DFT results

Task: estimate the r2SCAN+rVV10 result for monoclinic GeAsP in C2, monoclinic.
Answer: calculated least direct gap 1.88 eV

Task: estimate the r2SCAN meta-GGA result for cubic ordered ZnSe0.25S0.75 in P-43m, cubic.
Answer: calculated least direct gap 2.40 eV

Task: estimate the r2SCAN+U result for triclinic BaMo(PO4)2 in P-1, triclinic.
Answer: calculated least direct gap 1.78 eV

Task: estimate the r2SCAN meta-GGA result for tetragonal ordered In0.5Al0.5P in P-4m2, tetragonal.
Answer: calculated least direct gap 2.12 eV
As measured, In0.5Al0.5P (alloy, F-43m) has a smallest direct gap of 2.61 eV (film, 6e+17 carriers per cm³, p-type cladding layer in laser structure, photoreflectance).

Q: What does r2SCAN+rVV10 give for β-SnSe?
A: The calculated least direct gap is 0.57 eV and the calculated band gap with spin-orbit coupling is 0.26 eV.
Experiment gives SnSe (orthorhombic, Pnma) a smallest direct gap of 1.2 eV (300 K). Experiment gives SnSe (α, Pnma) a band gap of 0.86 eV.

Q: What does r2SCAN meta-GGA give for GaZr2(PO4)3 in R-3c?
A: The calculated least direct gap is 4.88 eV.

Q: What does r2SCAN meta-GGA give for tetragonal Ba2Zn3As2O2 in I4/mmm, tetragonal?
A: The calculated least direct gap is 0.69 eV.

Q: What does r2SCAN meta-GGA give for LuCu2O4 in C2/c?
A: The calculated least direct gap is 0.45 eV.

Q: What does r2SCAN+U give for Ti2V2O7 in C2/m?
A: The calculated least direct gap is 1.51 eV.

Q: What does r2SCAN meta-GGA give for monoclinic ordered Sc2Se0.5S2.5 in C2/m, monoclinic?
A: The calculated least direct gap is 0.44 eV.

Task: estimate the r2SCAN meta-GGA result for Ag2CO3 in P21/m.
Answer: calculated least direct gap 1.55 eV

Q: What does r2SCAN+rVV10 give for orthorhombic BaMnS2 in Cmcm, orthorhombic?
A: The calculated least direct gap is 1.95 eV.